Computed values

Trimethylindium adsorbed on a full inhibitor layer of (dimethylamino)trimethylsilane (bound by SiMe3(NMe2) + H* → SiC3H9* + C2H7N; 2.8 per nm²), less one molecule per cell, on a-SiO2 with a surface OH coverage of 4.1 per nm² (1.45 nm² periodic slab model) was studied in ωB97M-V//r2SCAN+rVV10 (remark: not checked against measurements; one patch of a glass that a learned potential made; the slab has a lower form), where its molecular adsorption energy (negative if bound) equals -0.74 eV.